DFT results

amorphous In-Ga-O with In:Ga = 3:1, Ga atom (with a share of the trapped electrons; neighbours O at 1.84, 1.87 and 1.89 Å; nearest metal In at 2.83 Å; 1.77 Å from the defect) at an O vacancy (charge 0; the missing O was bonded to 2 In and 2 Ga; nearest metals Ga at 1.8 Å, In at 1.9 Å, Ga at 2.2 Å, In at 2.7 Å and Ga at 3.3 Å) by LAK on r2SCAN geometries (remark: such values missed their lab check; a learned potential made the glass; it may ionize in a larger cell) => quadrupole coupling C_Q of ⁷¹Ga 10.4 MHz, field-gradient asymmetry η 0.87
reaction Mo((CH3)3CN)2Cl2(g) → Mo(s) + 2 CH3C(CH2)CH3(g) + N2(g) + 2 HCl(g) by rev-vdW-DF2 (remark: this method missed its lab check, putting depositions too far uphill) => electronic reaction energy 2.94 eV, reaction free energy with each gas at 1 bar (200 °C) -0.32 eV, reaction free energy with each gas at 1 bar (300 °C) -0.92 eV, reaction free energy with each gas at 1 bar (400 °C) -1.51 eV
KNbO3 perovskite, (001) film, -2% epitaxial strain, P4mm phase, pseudocubic a ≤ b, monodomain, at constant strain and T = 0 K by r2SCAN+rVV10 with PBEsol's Born charges and ε∞ (remark: this method missed its lab check; the cell is polar, so this may be a frozen ferroelectric's response; r2SCAN+rVV10 missed a lab check of how strain shifts anatase's soft mode) => polarization induced by 1 MV/cm (normal to the film, in the softer sense) 1.19 μC/cm², energy density stored at 1 MV/cm (normal to the film, in the softer sense) 0.60 J/cm³
aqueous [Co(C5H7O2)(OH)(H2O)3], octahedral, quartet, ligand bound by 2 carbonyl O; ligand, in any protonation state: acetylacetonate by ωB97M-V/SMD//B3LYP-D4 with 12 explicit outer waters => total intrinsic atomic orbital charge on the outer waters -0.17 e
[Zn(C4H4O4)(H2O)5] (solvent: water), octahedral, singlet, ligand bound by 1 carboxyl O; ligand, in any protonation state: succinate by ωB97M-V/SMD//B3LYP-D4 with 12 explicit outer waters => total intrinsic atomic orbital charge on the outer waters 0.05 e
gas-phase reaction Zr(CH3O)(MeCp)2(CH3) → Zr(HCHO)(MeCp)2 + CH4 by optB88-vdW//PBE0-D3(BJ) (remark: not checked against measurements) => reaction enthalpy at 298 K 80.2 kJ/mol
AlMe2Cl adsorbed on Si(111), with one OH on each top Si atom, coverage 0.87 × 10¹⁴ cm⁻², molecular state by ωB97M-V//r2SCAN+rVV10 (remark: not checked against measurements; an idealized termination) => adsorption energy (against half a free [AlMe2Cl]2 molecule) -0.82 eV
Ce-doped monoclinic HfO2 (P21/c) with 6.25% of cation sites substituted, epitaxially strained to the (111) plane of the polar phase at -2% biaxial strain, in its own lowest-energy orientation, single Hf30Ce2O64 SQS by r2SCAN+rVV10 (remark: the monoclinic phase is strongly distorted) => mean Bader charge of Ce 2.42 e, mean Bader charge of Hf 2.73 e, mean Bader charge of O -1.35 e
amorphous InGaZnO4 with a surface OH density of 6.9 nm⁻², surface Ga atom (bonded to 4 O, and to N of the adsorbate; 0.7 Å below the adsorbate-free surface's top heavy atom) beside intact adsorbed HfCp(NMe2)3, adsorption density 0.86 nm⁻² by r2SCAN ΔSCF on r2SCAN+rVV10 geometries (remark: its lab check passed, but had no case like this; one small patch, and a learned potential made the glass; the surface is metastable, as it has a lower form; its calibration, in a metal, may not carry over) => core-level Ga 2p3/2 binding energy (from the vacuum level of the adsorbate-free surface, calibrated to one measured line) 1121.77 eV
missing germanium atom near the interface of pseudomorphic Si0.75Ge0.25 on Si(001), in Si0.75Ge0.25, 0.7 Å from interface 1, bonded to 4 Si atoms by TASK (remark: one site in one model; the defect moves or rebonds away from this site; the same calculation in HSE06 missed its lab check) => transition level above valence band of Si0.75Ge0.25 (-1/-2) 0.54 eV
rutile TiO2 supercell (8 formula units) with 2 In substituting for Ti and 2 F for O, lowest arrangement found, stress-free, space group Amm2, the ideal rutile cell's axes a ≤ b, single domain at 0 K and fixed strain by DFT (LDA) (remark: the same calculation in r2SCAN+rVV10 missed its lab check; undoped rutile TiO2 comes out much too soft) => permittivity between fields of ±1 MV/cm (along b) 53.5, polarization induced by 1 MV/cm (along b, in the stiffer sense) 4.56 μC/cm², energy density stored at 1 MV/cm (along b, in the stiffer sense) 2.25 J/cm³, polarization induced by 1 MV/cm (along b, in the softer sense) 4.73 μC/cm², energy density stored at 1 MV/cm (along b, in the softer sense) 2.36 J/cm³
the gas-phase dissociative ionization e⁻ + LaFCl2 → LaFCl⁺ + Cl + 2 e⁻ by CCSD(T)//ωB97X-D3(BJ) (remark: not checked against measurements) => thermochemical threshold energy at 0 K 11.08 eV
N2_ad on N-term. ε-TaN(10-11) by r2SCAN+rVV10//rev-vdW-DF2 (remark: the same calculation in rev-vdW-DF2 missed its lab check) => adsorption energy (negative if bound) -2.04 eV, formation energy (against NH3(g) and H2(g)) -0.05 eV
Si(SiH3)3-Br + OH⁻ (Si-Br cleavage in water, cluster model of halogen-etched Si), 3 additional explicit water molecules, 1 M etchant, direct pathway without adduct formation by ωB97M-V/SMD//B3LYP-D4 (remark: this method missed its lab check; rough, as its top isn't a saddle) => gas-phase electronic part of the Gibbs energy barrier at 25 °C -57.4 kJ/mol, continuum solvation part of the Gibbs energy barrier at 25 °C 30.0 kJ/mol, zero-point part of the Gibbs energy barrier at 25 °C 10.5 kJ/mol, thermal enthalpy part of the Gibbs energy barrier at 25 °C -0.7 kJ/mol, entropic (-TΔS) part of the Gibbs energy barrier at 25 °C 56.1 kJ/mol
bixbyite diindium trioxide, Fe_In, In sublattice position coordinated by 6 O atoms, mean separation 2.19 Å, total spin magnetization 4 μB (charge state +1), 5 μB (charge state 0) by DFT-r2SCAN (remark: from an extrapolated curve; such values missed their lab check) => relaxation energy (charge +1, from the geometry of charge 0) 0.76 eV, Huang Rhys factor (charge +1, from the geometry of charge 0) 18
beta-gallium sesquioxide, Te_O, on O bonded to 3 Ga at 1.91 Å on average, magnetization 0 μB per cell at charge +6 and 1 μB per cell at charge +5, not the lowest-energy form at charge +6 by HISS (remark: it has rearranged away from the named sites; the same atoms are lower as another defect; one charge is never the lowest (negative U); an unsure charge correction; this method missed its lab check) => transition level above valence band (+6/+5) 2.27 eV, transition level below conduction band (+6/+5) 3.12 eV
amorphous In-Ga-Zn oxide (In:Ga:Zn = 1:4:1), O atom (bonded to 4 Ga at 1.95 to 2.12 Å), defect-free, quenched sample 2 by DFT-r2SCAN (remark: such values missed their lab check; a learned potential made the glass) => quadrupole coupling C_Q of ¹⁷O 3.14 MHz, field-gradient asymmetry η 0.24
Ir in Fm-3m, (5 -1 1) surface, unreconstructed, vicinal to (100) by DFT-PBEsol (remark: not checked against measurements) => work function 5.46 eV
amorphous In-Ga-Zn oxide (In:Ga:Zn = 3:1:2), O atom (bonded to 2 In, 1 Ga and 1 Zn; 2.67 Å from the defect) at interstitial H (charge -1; as H on metal; nearest metals Zn at 1.7 Å, Zn at 1.7 Å, In at 3.0 Å, In at 3.2 Å and Ga at 3.3 Å) by DFT-r2SCAN (remark: not checked against measurements; a learned potential made the glass; the structure isn't a minimum in HSE06; usually not the lowest form at this charge; includes a lasting rearrangement of the glass; without the cell's charged background, about 0.2 eV higher per unit of positive charge; with the core hole its sign may differ) => initial-state O 1s binding-energy shift (relative to its element's mean in the defect-free film) 0.19 eV, initial-state O 1s binding-energy shift (relative to the same atom without the defect) -0.31 eV
short-circuited TiN(111)/Al0.67Sc0.33N(0001)/TiN(111) capacitor with a wurtzite film and Ti-terminated electrodes, 8 cation planes thick, ordered alloy with zigzag chains of the rarer cation, at -2% biaxial strain, rock-salt TiN strained to fit the film, abrupt single-domain model by LDA on r2SCAN+rVV10 geometries (remark: the same calculation in r2SCAN+rVV10 missed its lab check; the electrode is strained by up to 7.5%; includes any change in the interface's bonding) => change in the electron barrier on polarization switching (pointing away from the electrode minus toward it) -1.05 eV
cubic zinc-blende Ga0.75Sc0.25N with 8.33% of the cations substituted by Lu, 0 GPa, Ga32Sc12Lu4N48 quasirandom supercell, single configuration by HSE06 on r2SCAN+rVV10 geometries (remark: not checked against measurements) => highest filled level relative to the wurtzite phase's (aligned at the anions) -0.18 eV, lowest empty level relative to the wurtzite phase's (aligned at the anions) -0.21 eV
bare TiSi2 (C54) (001), reaction MoO2Cl2 → MoO2Cl* + Cl* at a full inhibitor layer of 3-hexyne (bound by hexyne → C6H9* + H*; 2.6 per nm²), less one molecule per cell,, supercell area 1.57 nm², p_gas = 10 Pa by transition-state theory on optB88-vdW//r2SCAN+rVV10 (remark: not checked against measurements; the slab has a lower form; with estimated vibrations) => log10 of the reverse rate constant in s⁻¹ (400 °C) 11.1
gas-phase reaction ZnCl2 + HCOOH → Zn(HCOO)Cl + HCl by ωB97M-V//ωB97X-D3(BJ) (remark: this method missed its lab check on activation energies; the saddle lies below the separated products) => activation enthalpy at 298 K (from separated reactants, singlet path) 7.7 kJ/mol
HfO2 in the polar orthorhombic Pca2_1 structure with Gd replacing 3.12% and Sc replacing 3.12% of the cations, charge-balanced by vacancies on 1.56% of the O sites, 0 GPa, Hf30GdScO63 quasirandom supercell, single configuration by r2SCAN+rVV10 => mean Born effective charge of Gd 4.03 e, mean Born effective charge of Hf 5.17 e, mean Born effective charge of Sc 3.81 e, mean Born effective charge of O -2.59 e